DFT results

ZrTa3N6 (zirconium tantalum nitride) (space group P2_1/m, No. 11), (10-2) surface
functional: r²SCAN
surface energy per unit area: 1.49 J/m2

SrPbGaTaO6 (space group R3, No. 146), Na_Sr defect
functional: the study of a defect (r²SCAN, against HSE06's band edges)
defect formation enthalpy at mid-gap E_F under the growth conditions most favourable to the defect: -0.20 eV

Fe2CrV3O12 (iron chromium vanadium oxide) (space group P-1, No. 2)
functional: r²SCAN+U
modulus of rigidity (G): 47 GPa
elastic modulus (E): 122 GPa

Lu4HfS8 (lutetium hafnium sulfide) (space group C2/m, No. 12)
functional: r²SCAN+D4
crystallographic density D_x: 6.11 g cm⁻³

RbHf9N10 (rubidium hafnium nitride) (space group P6_3/mmc, No. 194)
functional: r²SCAN
modulus of rigidity (G): 136 GPa
elastic modulus (E): 336 GPa

Ta2Se (space group P4/nmm), (001) surface
functional: RPBE
RPBE adsorption energy of H: 0.38 eV
RPBE adsorption energy of Cl: -0.05 eV
RPBE adsorption energy difference E_ads(H) − E_ads(Cl): 0.43 eV

InAlSe3 (indium aluminum selenide) (space group P6_1, No. 169)
functional: HSE06
calculated band-gap energy: 2.63 eV

Li4OCl2 (space group I4/mmm, No. 139)
functional: r²SCAN
magnetic moment per atom: 0.00 Bohr magnetons per atom

WRe3ON7H4 (space group P3m1, No. 156)
functional: r²SCAN+rVV10
V/N: 9.0 Å3/atom

Sc4AlN3 (scandium aluminum nitride) (space group P6_3/mmc, No. 194)
functional: r²SCAN
γ (most stable face and termination): 1.44 J/m2
work function Φ for the most stable facet and termination: 2.99 eV

Sc4Zr9S24 (scandium zirconium sulfide) (space group C2/m, No. 12)
functional: r²SCAN+rVV10
modulus of rigidity (G): 27 GPa
elastic modulus (E): 66 GPa

PbCdI4 (lead cadmium iodide) (space group P2_1/c, No. 14)
functional: r²SCAN+rVV10
modulus of rigidity (G): 6 GPa
elastic modulus (E): 16 GPa

ordered Mg0.5Cd0.5As2 (space group P2_1/c, No. 14)
functional: G0W0@r²SCAN (with r²SCAN's spin-orbit coupling added)
smallest direct bandgap in single-shot GW (G₀W₀) with spin–orbit effects: 0.88 eV
calculated minimum direct gap minus fundamental gap from G0W0 with spin-orbit coupling: 0.00 eV

K3BiO (potassium bismuth oxide) (space group C2/m, No. 12), H_i defect
functional: r²SCAN+rVV10, against HSE06's band edges
deepest defect level measured from the nearest band edge: 0.45 eV
donor transition level below the conduction band minimum: 0.49 eV
acceptor transition level relative to the valence band maximum: 0.45 eV
ΔE_form(H_i, q = +1) at the VBM: 0.57 eV

W3Rh2SiC(311) surface (space group Fd-3m, No. 227)
functional: r²SCAN
surface energy per unit area: 2.61 J/m2

Zn2Ti3O8 (zinc titanium oxide) (space group P6_3mc, No. 186)
functional: DD-r²SCANH with spin-orbit coupling
calculated band-gap energy: 4.51 eV

Y2RuRh (space group Fm-3m)
functional: r²SCAN
magnetic moment per atom: 0.00 Bohr magnetons per atom

Rb2PbBr4 (space group Pbca)
functional: r²SCAN+rVV10
B_0: 13 GPa

Sc-Fe-Al compound Sc2Fe3Al (space group R-3m, No. 166)
functional: r²SCAN
formation enthalpy: -0.25 eV/atom

ScHf2S6 (space group P-3m1)
functional: r²SCAN+rVV10
modulus of rigidity (G): 21 GPa
elastic modulus (E): 53 GPa

Ti2AuC (space group P4/nmm)
functional: r²SCAN
modulus of rigidity (G): 82 GPa
elastic modulus (E): 213 GPa

BaHg3ZnTe5 (barium mercury zinc telluride) (space group P2_13, No. 198)
functional: r²SCAN
modulus of rigidity (G): 10 GPa
elastic modulus (E): 25 GPa

BiSc3Ge6Te12 (space group P-1), (01-1) surface
functional: r²SCAN
surface energy per unit area: 0.25 J/m2

KYPt2 (space group P4/mmm), (001) surface
functional: r²SCAN
surface energy per unit area: 0.46 J/m2